DFT results

Ca4 Pb1 Sn1 Te6 (C2/m) by PET-OMAD-S (machine-learned potential) -> volume 31.8 Å³/atom